[DFT-HSE06] (11-20) FeIO6Sr surface (space group P312), 5.2 Å thick (remark: not the ground state): electron affinity = 5.14 eV
[DFT-r2SCAN] (100) B2GaP3 surface (space group Imm2), 5.1 Å thick: specific surface energy = 1.33 J m⁻²
[vdW-DF-cx] CsCl-type InLa (space group Pm-3m), neutral lanthanum monovacancy (V_La), in the indium-rich limit, using a cell of 32 atoms (remark: doubtful: it includes the strain energy of another functional's geometry): E_f = 1.17 eV
[N12] Al4Co2CuNi (space group P4/mmm): density of states within about 0.4 eV of the Fermi energy = 0.543 states/eV per atom, DOS spin polarization near E_F = -3.23 %, maximum site-projected spin moment = 0.229 μ_B
[DFT-r2SCAN] IrO4Ru (space group I4_1md): formation enthalpy = -1.08 eV per atom
[DFT-PBEsol] In3La4 (space group R-3): lowest zone-centre optic mode frequency (negative when imaginary) = -58.77 cm⁻¹
[r2SCAN-L] SnZnSeTe (space group P63mc), sheet, 1 layer (remark: doubtful): VBM depth below vacuum = 6.10 eV
[DFT-PBEsol] BaIrAl2In2 (space group Pmc21): bulk modulus B_0 = 62 GPa